Relaxed structures from a DFT study of a Si vacancy near the interface of pseudomorphic Ge on Si(001)

They can include metastable forms and reference structures, such as a clean host or a free molecule. Learned potentials proposed many of the starting structures, and made any amorphous part.

A periodic cell (Ge120Si119, charge -1, net moment 1 μB), relaxed in HSE06:
239
Lattice="12.174 0 0 0 12.174 0 0 0 33.8162" pbc="T T T"
Ge 7.925 0.603 0.683
Ge 11.577 1.818 0.683
Ge 3.058 3.034 0.679
Ge 6.707 4.253 0.681
Ge 10.358 5.469 0.683
Ge 1.836 6.686 0.684
Ge 5.489 7.904 0.683
Ge 9.14 9.122 0.685
Ge 0.62 10.341 0.687
Ge 4.274 11.558 0.684
Ge 3.658 1.209 2.155
Ge 7.309 2.428 2.155
Ge 10.962 3.644 2.155
Ge 2.442 4.859 2.153
Ge 6.093 6.077 2.154
Ge 9.745 7.295 2.155
Ge 1.223 8.512 2.156
Ge 4.875 9.73 2.155
Ge 8.527 10.95 2.154
Ge 0.005 12.167 2.156
Ge 1.829 0.606 3.621
Ge 5.48 1.824 3.621
Ge 9.133 3.039 3.62
Ge 0.613 4.255 3.62
Ge 4.264 5.473 3.619
Ge 7.916 6.69 3.62
Ge 11.568 7.908 3.621
Ge 3.046 9.126 3.621
Ge 6.699 10.344 3.62
Ge 10.35 11.561 3.621
Ge 9.737 1.214 5.089
Ge 1.215 2.43 5.091
Ge 4.865 3.649 5.091
Ge 8.519 4.864 5.089
Ge 12.172 6.08 5.089
Ge 3.649 7.299 5.088
Ge 7.302 8.517 5.087
Ge 10.955 9.734 5.089
Ge 2.433 10.953 5.089
Ge 6.085 12.171 5.088
Ge 7.909 0.61 6.556
Ge 11.56 1.825 6.558
Ge 3.036 3.046 6.561
Ge 6.69 4.26 6.556
Ge 10.343 5.475 6.557
Ge 1.82 6.695 6.556
Ge 5.473 7.912 6.553
Ge 9.125 9.128 6.554
Ge 0.604 10.348 6.556
Ge 4.256 11.567 6.555
Ge 12.166 0 8.027
Ge 3.645 1.219 8.026
Ge 7.295 2.435 8.026
Ge 10.945 3.65 8.029
Ge 2.417 4.871 8.031
Ge 6.074 6.086 8.023
Ge 9.727 7.301 8.024
Ge 1.206 8.521 8.024
Ge 4.86 9.739 8.02
Ge 8.514 10.955 8.02
Ge 1.816 0.616 9.493
Ge 5.469 1.83 9.496
Ge 9.116 3.045 9.497
Ge 0.586 4.27 9.504
Ge 4.246 5.481 9.492
Ge 7.897 6.696 9.491
Ge 11.55 7.915 9.491
Ge 3.031 9.135 9.487
Ge 6.685 10.351 9.485
Ge 10.335 11.565 9.491
Ge 9.721 1.213 10.961
Ge 1.204 2.442 10.965
Ge 4.852 3.657 10.964
Ge 8.498 4.872 10.964
Ge 12.139 6.098 10.975
Ge 3.632 7.309 10.956
Ge 7.286 8.526 10.954
Ge 10.938 9.739 10.961
Ge 2.419 10.96 10.956
Ge 6.074 12.172 10.958
Ge 7.896 0.601 12.433
Ge 11.546 1.831 12.422
Ge 3.027 3.056 12.437
Ge 6.673 4.267 12.437
Ge 10.301 5.503 12.449
Ge 1.803 6.707 12.424
Ge 5.457 7.925 12.42
Ge 9.106 9.134 12.428
Ge 0.592 10.351 12.421
Ge 4.245 11.568 12.422
Ge 12.152 0.002 13.887
Ge 3.63 1.216 13.892
Ge 7.277 2.427 13.892
Ge 10.931 3.662 13.881
Ge 2.418 4.891 13.9
Ge 6.064 6.108 13.894
Ge 9.673 7.329 13.935
Ge 1.195 8.529 13.896
Ge 4.841 9.744 13.895
Ge 8.502 10.947 13.91
Ge 9.104 3.052 15.341
Ge 0.583 4.271 15.343
Ge 1.806 0.595 15.354
Ge 5.45 1.821 15.363
Ge 4.242 5.526 15.366
Ge 7.825 6.751 15.424
Ge 11.536 7.919 15.356
Ge 3.018 9.14 15.367
Ge 6.661 10.345 15.372
Ge 10.341 11.552 15.363
Ge 9.723 1.221 16.801
Ge 1.2 2.438 16.793
Ge 4.857 3.68 16.791
Ge 8.489 4.88 16.807
Ge 12.155 6.093 16.817
Ge 2.401 10.953 16.848
Ge 6.05 12.163 16.843
Ge 3.612 7.335 16.87
Ge 10.958 9.73 16.851
Ge 7.154 8.57 16.951
Si 7.895 0.622 18.209
Si 11.559 1.808 18.201
Si 3.026 3.087 18.176
Si 6.662 4.304 18.213
Si 10.324 5.472 18.2
Si 9.094 9.132 18.223
Si 1.776 6.73 18.252
Si 0.638 10.254 18.299
Si 4.218 11.568 18.273
Si 5.267 8.052 18.449
Si 3.645 1.284 19.517
Si 7.292 2.463 19.549
Si 10.955 3.642 19.543
Si 2.426 4.883 19.543
Si 0.012 12.148 19.542
Si 6.029 6.124 19.584
Si 9.725 7.295 19.553
Si 8.488 10.963 19.562
Si 1.388 8.5 19.738
Si 4.526 9.912 19.95
Si 1.873 0.575 20.869
Si 5.478 1.834 20.902
Si 9.133 3.041 20.901
Si 0.617 4.233 20.894
Si 4.222 5.492 20.938
Si 7.895 6.702 20.905
Si 11.595 7.876 20.861
Si 6.646 10.373 20.931
Si 10.351 11.545 20.899
Si 2.776 10.793 21.873
Si 3.542 7.434 22.067
Si 9.774 1.212 22.245
Si 1.253 2.399 22.237
Si 0.006 6.063 22.249
Si 11.012 9.703 22.216
Si 6.152 0.04 22.281
Si 4.872 3.655 22.253
Si 8.522 4.87 22.251
Si 7.298 8.533 22.256
Si 0.83 10.259 23.37
Si 1.877 6.67 23.546
Si 5.405 7.899 23.513
Si 4.3 11.541 23.538
Si 7.971 0.625 23.622
Si 11.612 1.796 23.589
Si 3.062 3.02 23.601
Si 6.701 4.257 23.604
Si 10.361 5.453 23.599
Si 9.168 9.119 23.582
Si 0.125 12.082 24.823
Si 3.673 1.178 24.922
Si 10.984 3.624 24.949
Si 2.454 4.857 24.934
Si 6.077 6.106 24.917
Si 9.759 7.291 24.946
Si 1.268 8.499 24.887
Si 4.897 9.721 24.912
Si 8.564 10.94 24.944
Si 7.332 2.439 24.965
Si 10.443 11.525 26.234
Si 1.855 0.574 26.278
Si 5.498 1.798 26.29
Si 9.163 3.031 26.313
Si 0.634 4.246 26.298
Si 4.278 5.464 26.293
Si 7.918 6.686 26.285
Si 11.607 7.911 26.268
Si 3.072 9.115 26.276
Si 6.721 10.326 26.284
Si 9.799 1.177 27.62
Si 1.239 2.407 27.64
Si 4.888 3.631 27.645
Si 0.027 6.083 27.642
Si 3.672 7.293 27.649
Si 10.993 9.721 27.643
Si 2.462 10.932 27.649
Si 6.114 12.149 27.649
Si 8.541 4.865 27.654
Si 7.326 8.508 27.654
Si 7.958 0.581 28.988
Si 11.593 1.807 29.008
Si 3.062 3.022 29.005
Si 6.715 4.242 29.008
Si 10.371 5.478 29.006
Si 1.848 6.685 29.011
Si 5.497 7.899 29.012
Si 9.158 9.119 29.003
Si 0.636 10.332 29.013
Si 4.285 11.546 29.011
Si 3.673 1.2 30.37
Si 7.336 2.411 30.355
Si 10.976 3.642 30.361
Si 2.451 4.852 30.366
Si 6.103 6.069 30.37
Si 9.76 7.296 30.372
Si 1.236 8.507 30.376
Si 4.888 9.723 30.375
Si 8.545 10.94 30.369
Si 0.022 12.158 30.374
Si 1.845 0.596 31.735
Si 5.504 1.81 31.723
Si 9.15 3.033 31.726
Si 0.624 4.249 31.73
Si 4.275 5.463 31.731
Si 7.929 6.685 31.73
Si 11.582 7.904 31.737
Si 3.06 9.118 31.738
Si 6.715 10.336 31.732
Si 10.366 11.554 31.735
Si 9.754 1.208 33.088
Si 1.231 2.424 33.089
Si 4.888 3.636 33.084
Si 8.536 4.858 33.086
Si 0.013 6.074 33.09
Si 3.665 7.29 33.091
Si 7.318 8.51 33.09
Si 10.97 9.729 33.094
Si 2.449 10.945 33.094
Si 6.102 12.162 33.089

A periodic cell (Ge240Si239), relaxed in HSE06:
479
Lattice="12.174 12.174 0 -12.174 12.174 0 0 0 33.8162" pbc="T T T"
Ge -0.608 1.825 0.694
Ge -1.827 5.478 0.692
Ge 1.826 6.694 0.693
Ge -6.698 7.915 0.694
Ge 5.479 7.91 0.69
Ge -3.045 9.133 0.693
Ge 0.606 10.349 0.695
Ge -7.913 11.566 0.694
Ge 4.262 11.565 0.695
Ge -4.259 12.79 0.686
Ge 7.913 12.781 0.693
Ge -0.611 14.004 0.69
Ge -9.129 15.216 0.696
Ge 3.042 15.22 0.693
Ge -5.477 16.435 0.689
Ge 6.696 16.436 0.692
Ge -1.828 17.653 0.689
Ge 1.823 18.872 0.696
Ge -3.047 21.298 0.686
Ge 0.607 22.522 0.694
Ge -1.22 3.652 2.16
Ge 2.434 4.868 2.162
Ge -6.086 6.088 2.16
Ge 6.087 6.085 2.159
Ge -2.435 7.306 2.159
Ge 1.217 8.521 2.161
Ge -7.304 9.741 2.162
Ge 4.869 9.736 2.16
Ge -3.651 10.963 2.157
Ge 8.519 10.951 2.157
Ge -0.001 12.178 2.16
Ge 12.172 12.173 2.162
Ge -8.521 13.391 2.163
Ge 3.652 13.393 2.161
Ge -4.869 14.61 2.159
Ge 7.303 14.608 2.16
Ge -1.219 15.829 2.159
Ge 2.434 17.046 2.162
Ge -2.437 19.478 2.159
Ge 1.216 20.698 2.163
Ge 0.607 4.26 3.624
Ge 4.261 5.478 3.624
Ge -4.26 6.698 3.624
Ge -0.61 7.913 3.624
Ge -9.131 9.132 3.624
Ge 3.043 9.13 3.624
Ge 6.694 10.346 3.624
Ge -5.476 10.352 3.623
Ge -1.826 11.568 3.624
Ge 10.344 11.562 3.622
Ge -10.349 12.782 3.624
Ge 1.825 12.784 3.624
Ge -6.695 14.001 3.624
Ge 5.478 14.001 3.624
Ge -3.044 15.219 3.623
Ge 9.128 15.216 3.625
Ge 0.608 16.436 3.624
Ge 4.261 17.654 3.624
Ge -4.262 18.869 3.623
Ge -0.611 20.087 3.624
Ge 1.215 2.434 5.088
Ge -3.653 4.87 5.088
Ge -0.002 6.087 5.088
Ge 3.651 7.304 5.089
Ge -4.867 8.526 5.089
Ge 7.303 8.521 5.089
Ge -1.217 9.741 5.088
Ge -9.74 10.957 5.089
Ge 2.434 10.957 5.089
Ge -6.086 12.176 5.089
Ge 6.086 12.173 5.088
Ge -2.435 13.393 5.088
Ge 9.735 13.388 5.089
Ge 1.217 14.61 5.089
Ge -7.305 15.826 5.089
Ge 4.87 15.827 5.088
Ge -3.653 17.044 5.088
Ge -0.001 18.261 5.089
Ge 3.653 19.48 5.088
Ge -1.22 21.912 5.089
Ge -0.612 1.825 6.553
Ge 3.042 3.043 6.552
Ge -1.827 5.479 6.554
Ge 1.824 6.695 6.553
Ge -6.694 7.915 6.553
Ge 5.478 7.912 6.554
Ge -3.042 9.135 6.557
Ge 9.128 9.129 6.555
Ge 0.608 10.349 6.555
Ge -7.913 11.566 6.552
Ge 4.26 11.565 6.555
Ge -4.26 12.785 6.555
Ge 7.91 12.779 6.557
Ge -0.61 14.002 6.554
Ge 3.044 15.219 6.554
Ge -5.478 16.435 6.554
Ge 6.695 16.435 6.554
Ge -1.828 17.653 6.554
Ge 1.826 18.871 6.552
Ge 0.607 22.522 6.552
Ge -1.22 3.651 8.018
Ge 2.433 4.868 8.017
Ge -6.086 6.089 8.018
Ge 6.088 6.086 8.02
Ge -2.435 7.306 8.019
Ge 1.215 8.521 8.019
Ge -7.304 9.741 8.018
Ge 4.87 9.738 8.02
Ge -3.65 10.962 8.023
Ge 8.518 10.952 8.023
Ge -0.002 12.177 8.02
Ge 12.172 12.173 8.018
Ge -8.523 13.391 8.017
Ge 3.653 13.393 8.019
Ge -4.869 14.61 8.02
Ge 7.303 14.608 8.019
Ge -1.22 15.828 8.02
Ge 2.435 17.046 8.017
Ge -2.436 19.478 8.02
Ge 1.217 20.697 8.017
Ge -3.045 3.043 9.484
Ge 0.607 4.259 9.482
Ge 4.261 5.474 9.481
Ge -4.261 6.697 9.484
Ge -0.611 7.915 9.486
Ge -9.131 9.133 9.481
Ge 3.043 9.128 9.483
Ge 6.693 10.339 9.492
Ge -5.478 10.35 9.484
Ge -1.825 11.575 9.492
Ge 10.346 11.564 9.484
Ge -10.349 12.781 9.482
Ge 1.825 12.786 9.483
Ge -6.697 13.999 9.482
Ge 5.479 13.999 9.486
Ge -3.045 15.22 9.488
Ge 0.607 16.44 9.481
Ge 4.261 17.655 9.482
Ge -4.261 18.868 9.488
Ge -0.609 20.089 9.482
Ge 1.218 2.433 10.947
Ge -3.653 4.87 10.949
Ge -0.001 6.085 10.948
Ge 3.654 7.299 10.945
Ge -4.872 8.524 10.948
Ge -1.222 9.743 10.95
Ge -9.74 10.957 10.948
Ge 2.434 10.957 10.942
Ge -6.088 12.175 10.95
Ge 6.09 12.171 10.95
Ge 9.74 13.39 10.948
Ge 1.214 14.615 10.945
Ge -7.306 15.823 10.948
Ge 4.869 15.829 10.948
Ge 0 18.265 10.948
Ge 3.65 19.481 10.947
Ge -1.218 21.913 10.949
Ge 7.301 8.511 10.963
Ge -2.433 13.403 10.963
Ge -3.653 17.044 10.956
Ge -0.606 1.822 12.412
Ge -1.825 5.475 12.414
Ge 1.83 6.689 12.41
Ge -6.7 7.918 12.412
Ge 5.472 7.892 12.426
Ge -3.05 9.135 12.415
Ge 0.609 10.352 12.408
Ge -7.914 11.566 12.414
Ge 4.259 11.562 12.408
Ge -4.265 12.785 12.419
Ge 7.917 12.779 12.415
Ge -0.604 14.022 12.427
Ge -9.13 15.211 12.413
Ge 3.038 15.225 12.41
Ge -5.482 16.429 12.417
Ge 6.693 16.439 12.414
Ge -1.824 17.659 12.417
Ge 1.824 18.877 12.413
Ge -3.041 21.304 12.419
Ge 0.608 22.522 12.414
Ge -1.213 3.646 13.877
Ge 2.435 4.86 13.879
Ge -6.093 6.094 13.877
Ge -2.436 7.305 13.872
Ge 1.224 8.521 13.864
Ge -7.311 9.741 13.88
Ge 4.87 9.735 13.87
Ge -3.664 10.958 13.885
Ge 8.532 10.956 13.885
Ge -12.169 12.173 13.88
Ge -0.002 12.179 13.87
Ge -8.522 13.389 13.883
Ge 3.644 13.393 13.864
Ge -4.872 14.609 13.887
Ge 7.304 14.609 13.872
Ge -1.201 15.856 13.901
Ge 2.433 17.054 13.879
Ge -6.105 18.232 13.901
Ge -2.434 19.479 13.887
Ge 1.216 20.699 13.883
Ge -3.041 3.038 15.334
Ge 0.614 4.247 15.344
Ge -4.265 6.702 15.334
Ge -0.599 7.907 15.321
Ge -9.136 9.139 15.349
Ge 3.046 9.124 15.332
Ge 6.695 10.348 15.331
Ge -1.827 11.566 15.331
Ge -10.344 12.775 15.349
Ge 1.822 12.79 15.332
Ge 5.467 14.008 15.321
Ge -3.038 15.225 15.337
Ge 4.254 17.667 15.344
Ge -4.268 18.863 15.337
Ge 4.243 5.43 15.379
Ge -5.494 10.353 15.353
Ge 10.362 11.561 15.353
Ge -6.7 13.994 15.354
Ge 0.625 16.484 15.379
Ge -0.606 20.094 15.354
Ge 1.216 2.418 16.823
Ge -3.653 4.87 16.789
Ge 0.003 6.081 16.793
Ge 3.65 7.293 16.801
Ge -4.871 8.526 16.809
Ge 7.301 8.519 16.796
Ge -1.203 9.733 16.781
Ge -9.74 10.957 16.831
Ge 2.434 10.957 16.791
Ge -6.109 12.173 16.833
Ge 6.07 12.181 16.781
Ge -2.433 13.395 16.796
Ge 9.739 13.388 16.809
Ge 1.218 14.621 16.801
Ge 4.865 15.833 16.792
Ge -3.653 17.044 16.808
Ge 3.652 19.496 16.823
Ge -1.198 21.915 16.833
Ge -7.344 15.762 16.876
Ge 0.038 18.325 16.876
Si -0.613 1.828 18.223
Si -1.827 5.479 18.191
Si 1.829 6.671 18.203
Si -6.693 7.912 18.223
Si 5.476 7.91 18.202
Si -3.021 9.122 18.184
Si 9.124 9.134 18.202
Si 0.615 10.339 18.197
Si 4.253 11.575 18.197
Si -4.256 12.78 18.202
Si 7.888 12.792 18.184
Si -0.608 14.004 18.202
Si 3.039 15.242 18.203
Si -5.484 16.422 18.215
Si 6.695 16.435 18.191
Si -1.823 17.666 18.214
Si -7.929 11.55 18.264
Si -9.175 15.101 18.322
Si 1.869 18.986 18.322
Si 0.623 22.537 18.264
Si -1.23 3.657 19.549
Si -6.076 6.083 19.549
Si -2.427 7.3 19.546
Si 1.217 8.505 19.548
Si 4.85 9.738 19.545
Si -3.594 10.954 19.527
Si 8.462 10.96 19.526
Si 0.018 12.176 19.545
Si 3.65 13.409 19.548
Si 7.295 14.614 19.546
Si 2.431 4.84 19.566
Si -7.262 9.741 19.6
Si 12.129 12.173 19.6
Si -4.898 14.587 19.561
Si -1.226 15.829 19.556
Si 2.437 17.074 19.566
Si -6.08 18.259 19.556
Si -2.409 19.501 19.561
Si -8.653 13.222 19.761
Si 1.347 20.865 19.76
Si 0.596 4.238 20.907
Si 4.265 5.462 20.91
Si -4.249 6.69 20.903
Si -0.603 7.898 20.906
Si 3.035 9.123 20.907
Si -5.394 10.338 20.878
Si 6.664 10.351 20.904
Si -1.796 11.563 20.904
Si 10.261 11.577 20.878
Si 1.833 12.791 20.907
Si -6.728 13.948 20.925
Si 5.471 14.016 20.906
Si -3.06 15.209 20.908
Si 9.117 15.224 20.903
Si 0.603 16.452 20.91
Si 4.272 17.676 20.906
Si -4.247 18.879 20.908
Si -0.578 20.14 20.925
Si -8.931 9.396 21.23
Si -10.55 12.517 21.231
Si -6.072 12.114 22.241
Si -1.234 21.974 22.24
Si 1.163 2.405 22.282
Si -3.653 4.87 22.264
Si 0.001 6.07 22.267
Si 3.656 7.295 22.259
Si -4.844 8.512 22.261
Si 7.307 8.533 22.255
Si -1.203 9.73 22.26
Si 2.434 10.957 22.258
Si 6.071 12.184 22.26
Si -2.438 13.381 22.255
Si 9.712 13.403 22.261
Si 1.212 14.619 22.259
Si -7.316 15.798 22.26
Si 4.867 15.844 22.267
Si -3.653 17.044 22.26
Si 0.01 18.29 22.26
Si 3.705 19.51 22.281
Si -7.995 11.254 23.299
Si 0.69 22.835 23.297
Si -0.668 1.884 23.643
Si -1.834 5.495 23.621
Si 1.834 6.671 23.615
Si -6.638 7.857 23.643
Si 5.481 7.915 23.613
Si -3.027 9.13 23.617
Si 9.132 9.153 23.613
Si 0.617 10.339 23.618
Si 4.251 11.575 23.618
Si -4.263 12.761 23.614
Si 7.895 12.784 23.617
Si -0.613 13.999 23.613
Si -9.15 15.158 23.595
Si 3.034 15.244 23.615
Si -5.486 16.426 23.607
Si 6.702 16.42 23.621
Si -1.82 17.663 23.607
Si 1.844 18.93 23.595
Si -8.573 13.191 24.766
Si 1.268 20.898 24.765
Si -0.026 0.035 24.924
Si -7.279 9.706 24.924
Si -1.249 3.691 24.998
Si 2.44 4.83 24.961
Si -2.431 7.312 24.98
Si 1.225 8.505 24.97
Si 4.864 9.742 24.968
Si -3.637 10.953 24.97
Si 8.505 10.962 24.97
Si 0.004 12.172 24.968
Si 3.643 13.409 24.969
Si -4.883 14.589 24.952
Si 7.299 14.602 24.98
Si -1.222 15.83 24.962
Si 2.429 17.085 24.961
Si 6.117 18.223 24.998
Si -6.083 18.258 24.962
Si -2.423 19.499 24.952
Si -6.754 13.902 26.207
Si -0.551 20.186 26.207
Si 0.609 4.259 26.326
Si 4.261 5.46 26.312
Si -4.246 6.688 26.344
Si -0.601 7.91 26.331
Si 3.044 9.124 26.326
Si -9.13 9.153 26.262
Si -5.473 10.346 26.302
Si 6.685 10.35 26.328
Si -1.817 11.565 26.328
Si 10.341 11.568 26.302
Si -10.349 12.762 26.263
Si 1.824 12.79 26.326
Si 5.469 14.004 26.331
Si -3.054 15.212 26.312
Si 9.114 15.226 26.344
Si 0.607 16.454 26.312
Si 4.259 17.655 26.326
Si -4.252 18.876 26.312
Si 1.232 2.416 27.647
Si -9.74 10.957 27.648
Si -7.323 15.76 27.608
Si 0.017 18.328 27.607
Si 3.637 19.498 27.647
Si -3.653 4.87 27.707
Si 0.006 6.084 27.687
Si 3.654 7.291 27.675
Si -4.876 8.522 27.673
Si 7.304 8.521 27.675
Si -1.214 9.738 27.684
Si 2.434 10.957 27.679
Si -6.097 12.163 27.652
Si 6.082 12.177 27.684
Si -2.436 13.394 27.675
Si 9.745 13.392 27.672
Si 1.214 14.624 27.675
Si 4.863 15.83 27.687
Si -3.653 17.044 27.663
Si -1.209 21.925 27.652
Si -0.595 1.818 29.02
Si -1.818 5.474 29.048
Si 1.83 6.695 29.04
Si -6.711 7.922 29.02
Si 5.478 7.905 29.031
Si -3.048 9.13 29.032
Si 0.61 10.351 29.04
Si -7.92 11.563 29.018
Si 4.258 11.563 29.04
Si -4.271 12.781 29.017
Si 7.916 12.784 29.032
Si -0.61 14.01 29.031
Si -9.129 15.206 29.015
Si 3.038 15.219 29.04
Si -5.495 16.402 28.988
Si 6.686 16.44 29.048
Si -1.811 17.687 28.988
Si 1.823 18.882 29.015
Si -3.035 21.307 29.017
Si 0.614 22.525 29.018
Si -1.205 3.642 30.389
Si 2.439 4.859 30.383
Si -6.1 6.098 30.389
Si -2.437 7.306 30.394
Si 1.219 8.523 30.396
Si -7.311 9.744 30.385
Si 4.87 9.733 30.391
Si -3.659 10.959 30.384
Si 8.527 10.955 30.384
Si -12.169 12.17 30.385
Si -0.001 12.181 30.391
Si -8.521 13.387 30.382
Si 3.649 13.391 30.396
Si -4.872 14.606 30.377
Si 7.305 14.608 30.394
Si -1.211 15.854 30.364
Si 2.429 17.055 30.383
Si -6.095 18.234 30.364
Si -2.434 19.482 30.377
Si 1.215 20.701 30.382
Si -3.038 3.041 31.748
Si 0.615 4.256 31.749
Si 4.262 5.471 31.744
Si -4.268 6.699 31.748
Si -9.135 9.133 31.747
Si -5.483 10.349 31.745
Si 6.699 10.344 31.744
Si -1.831 11.57 31.744
Si 10.351 11.565 31.745
Si -10.345 12.782 31.747
Si -6.696 13.999 31.743
Si -3.04 15.231 31.726
Si 0.607 16.443 31.744
Si 4.253 17.658 31.749
Si -4.266 18.857 31.726
Si -0.61 20.089 31.743
Si -0.61 7.915 31.753
Si 3.045 9.13 31.755
Si 1.823 12.785 31.755
Si 5.478 13.999 31.752
Si 1.22 2.432 33.105
Si -3.653 4.87 33.099
Si 0.001 6.085 33.101
Si 3.653 7.299 33.101
Si -4.873 8.525 33.103
Si 7.302 8.511 33.09
Si -1.22 9.744 33.102
Si -9.74 10.957 33.104
Si 2.434 10.957 33.107
Si -6.088 12.175 33.1
Si 6.088 12.17 33.102
Si -2.434 13.403 33.09
Si 9.741 13.389 33.103
Si 1.215 14.615 33.101
Si -7.304 15.822 33.101
Si 4.867 15.829 33.101
Si -3.653 17.044 33.095
Si -0.002 18.266 33.101
Si 3.648 19.483 33.105
Si -1.218 21.913 33.1
